Calculations on a pair made of a Sn-for-Si substitution and interstitial Na in alpha-quartz SiO2 (space group P3221) (charge +1, atom: Na with 6 O at 2.19 to 2.47 Å and 1 Si at 2.79 Å, part of the defect) with PBEsol ΔSCF on r²SCAN geometries (remark: such values missed their lab check, which had only other elements) yield a Na 1s core-level shift with respect to the sodium interstitial in the +1 charge state of -0.13 eV.

Calculations on a pair made of a La-for-Ca substitution and a Na-for-Ca substitution in cubic CaF2 (charge 0, atom: Na with 8 F at 2.35 to 2.51 Å, part of the defect) with PBEsol ΔSCF on r²SCAN geometries (remark: such values missed their lab check, which had only other elements) yield a Na 1s core-level binding energy shift relative to substitutional Na on the Ca site in charge state -1 of 0.54 eV.

With HSE06 ΔSCF on r²SCAN geometries, we obtain for a pair made of substitutional Pt and interstitial Na in Si (charge +1, atom: Na with 9 Si at 2.50 to 2.79 Å and 1 Pt at 2.68 Å, part of the defect) (remark: such values missed their lab check, which had only other elements; the ground state's spin is unsure; one k-point can split like atoms by about 0.3 eV) a Na 1s core-level shift with respect to the sodium interstitial in the +1 charge state of -0.33 eV.